First-principles data

rev-vdW-DF2 gives a niobium-on-silicon substitution in orthorhombic PtSi (space group Pnma) (site fraction 1/16) an electronic density of states near the Fermi level (within about 0.4 eV) of 0.302 states/eV per atom.
DFT-PBEsol gives a neutral vacancy on the cobalt sublattice (site 1 of 4) in TiTaIr$_{2}$Co$_{4}$ (space group Pmm2) (32-atom supercell) an electronic density of states near the Fermi level (within about 0.4 eV) of 1.081 states/eV per atom.
DFT-HSE06 gives a cobalt-on-aluminum substitution in InAlTe$_{3}$ (space group R3m) (site fraction 1/7) (remark: doubtful: the result may have an error that comes from the set-up or the analysis) an electronic density of states near the Fermi level (within about 0.4 eV) of 0.023 states/eV per atom.
v2-sregTM predicts that Na substituting for In in InTe (space group Fm-3m) (1 in 16) has an electronic density of states near the Fermi level (within about 0.4 eV) of 0.427 states/eV per atom.
OFR2 predicts that a tungsten-on-bismuth substitution in Ag$_{2}$SnBiTe$_{4}$ (space group P2/m) (site fraction 1/4) (remark: doubtful: a missing or small moment may come from starting with too little spin, or none) has an electronic density of states near the Fermi level (within about 0.4 eV) of 0.343 states/eV per atom.
DFT-PBEsol gives a calcium-on-strontium substitution in SrMgInAl$_{2}$ (space group Imm2) (site fraction 1/9) an electronic density of states near the Fermi level (within about 0.4 eV) of 0.302 states/eV per atom.
vdW-DF2 gives V3P (space group I-4) an electronic density of states near the Fermi level (within about 0.4 eV) of 0.911 states/eV per atom.
DFT-PBEsol gives a neutral vacancy on the cobalt sublattice in Hf$_{2}$Co$_{2}$Pt$_{2}$ZnAl (space group P-4m2) (32-atom supercell) an electronic density of states near the Fermi level (within about 0.4 eV) of 0.554 states/eV per atom, a spin polarization near the Fermi level of -7.60 %, a total magnetization of the cell of 7.571 μB and a highest spin magnetic moment among all atomic sites of 1.154 μB.
DFT-r2SCAN predicts that MnCuGa (space group P-62m) has an electronic density of states near the Fermi level (within about 0.4 eV) of 0.437 states/eV per atom, a spin polarization near the Fermi level of -37.02 % and a highest spin magnetic moment among all atomic sites of 3.545 μB.
DFT-HSE06 gives a neutral Pt-on-Sn antisite in Pt4Sn (space group C2/c) (30-atom cell) an electronic density of states near the Fermi level (within about 0.4 eV) of 0.513 states/eV per atom.
r²SCAN+D4 predicts that a zinc-on-indium substitution (site 1 of 6) in In$_{6}$N$_{3}$PAs$_{2}$ (space group P3m1) (site fraction 1/18) has an electronic density of states near the Fermi level (within about 0.4 eV) of 0.137 states/eV per atom.
DFT-PBEsol predicts that a neutral magnesium-on-palladium antisite (12-fold site) in MgPd$_{5}$Ga (space group P4/mmm) (28-atom supercell) has an electronic density of states near the Fermi level (within about 0.4 eV) of 0.489 states/eV per atom.
SOGGA gives Cd substituting for In in Mg2Y3In (space group P-3m1) (16.7% Cd) an electronic density of states near the Fermi level (within about 0.4 eV) of 0.899 states/eV per atom.
r²SCAN+rVV10 gives a neutral selenium-on-molybdenum antisite (site 2 of 2) in NbWMo$_{2}$Se$_{8}$ (space group Cm) (24-atom supercell) an electronic density of states near the Fermi level (within about 0.4 eV) of 0.423 states/eV per atom.
DFT-PBEsol predicts that a thallium-on-indium substitution (site 1 of 2) in InSnSb (space group R3m) (site fraction 1/8) has an electronic density of states near the Fermi level (within about 0.4 eV) of 0.419 states/eV per atom.
DFT-PBEsol predicts that Hf$_{3}$N (space group P6$_{3}$22) (remark: doubtful: the average over energy may be far from the value at the Fermi level itself, and can even change the other way) has an electronic density of states near the Fermi level (within about 0.4 eV) of 0.545 states/eV per atom.